DFT results

r2SCAN+rVV10 predicts that the reaction PH3(g) → PH2* + H* (dissociative adsorption) at the two atoms of one dimer (bare Si and bare Si) on clean Si(001)-2x1 with its in-plane lattice constant changed by +1.5% (2.44 nm² slab cell) has a d_P-Si (new bond, final state) of 2.27 Å and a d_H-Si (new bond, final state) of 1.49 Å.